First-principles data

Crystal; Space group; Functional; Result
HfTiSi; P4/nmm; WC; density of states within about 0.2 eV of the Fermi energy 0.839 states/eV per atom
ScNbCr4; F-43m; HSE; "ν_VRH 0.361; vL (polycrystal) 6.637 km s⁻¹; vt (polycrystal) 3.091 km s⁻¹; Debye temperature derived from elastic moduli 431.4 K"